First-principles data

amorphous indium zinc oxide (1:3 In:Zn) with one O replaced by N, O site, d(O–Zn) = 1.93, 2.02, 2.03 Å and d(O–In) = 2.11 Å in the defect-free cell by r²SCAN (remark: a learned potential made the glass; not checked against measurements, and a related check on crystals missed; one site in one model) => reaction energy of filling the O vacancy (negative if favourable) (from ½N2, charge 0 when empty and -1 when filled, Fermi level at the conduction band minimum) 0.41 eV, reaction energy of filling the O vacancy (negative if favourable) (from ½N2, charge +2 when empty and -1 when filled, Fermi level at the conduction band minimum) 0.65 eV